The initial uptake of tetrakis(dimethylamido)zirconium after the inhibitor acetic acid (100 Pa; a layer with a one-molecule gap in each cell wherever it stays) on bare W(110) versus amorphous SiO2 with 4.1 OH per nm² (precursor at 10 Pa) was studied in transition-state theory on r2SCAN+rVV10 (no better than guessing on published processes) (remark: this method missed its lab check on sticking probabilities; first steps on ideal surfaces, not a film's selectivity; one patch of a glass that a learned potential made; the slab has a lower form; this approach missed its lab check on selectivity; uptake on SiO2 is rough; uptake on W(110) is rough), where its log10 of the relative uptake rate on W(110) versus SiO2 at 150 °C equals -27.0 and its log10 of the relative uptake rate on W(110) versus SiO2 at 250 °C equals -22.9.